Calculated properties

bcc-Mo bicrystal, asymmetric Σ23 (5 -14 3)/(-5 -13 6), 40.5°, with O interstitial at the boundary, site ranked 63 of 86 from the most stable by a learned potential, 0.66 solute atoms per nm²
functional: r²SCAN
remark: it moved off that site as it relaxed
minimum O-Mo internuclear distance: 1.96 Å
O solute Bader net charge: -1.21 e
V<sub>Voronoi</sub>(O solute): 12.2 Å^3